HfTcB2 (hafnium technetium boride) in Pnma, #62, (301)-oriented surface
functional: r2SCAN
surface energy γ: 3.0 J m⁻²